K₃Mn₂Cl₇ (I4/mmm) was studied in r2SCAN, where its magnetic moment equals 0.83 Bohr magnetons per atom.
NiWO4 (P2/c) (-0.75% uniaxial strain along [001]) was studied in PBEsol, where its magnetic moment equals 0.33 Bohr magnetons per atom.
NiFe (I4₁/amd) was studied in LDA, where its magnetic moment equals 1.59 Bohr magnetons per atom. As measured, Fe0.5Ni0.5 (alloy, Fm-3m) has a saturation moment per atom of 1.56 μB (single crystal, 300 K, disordered, volume magnetization).
Within PBE, Co₃GaN (Pm3̄m) is found to have a magnetic moment of 0.50 Bohr magnetons per atom.